| crystal | case | method | remark | activation energy E_a for diffusion of the defect with charge +2 between 100 and 400 °C [eV] | log10 of the diffusion pre-exponential factor D_0 in cm²/s, charge state +2, 100 to 400 °C |
|---|---|---|---|---|---|
| a-InGaZnO4 containing one V_O | 168-atom supercell, sample 5 | HISS + transition-state theory with r2SCAN prefactors | a learned potential made the glass; not checked against measurements; corrected for the glass's own relaxation | 1.24 | -1.2 |
| V_O in a-In-Ga-Zn-O (In:Ga:Zn = 1:1:4) | 156-atom supercell, sample 3 | r2SCAN + transition-state theory | a learned potential made the glass; not checked against measurements | 1.33 | -1.1 |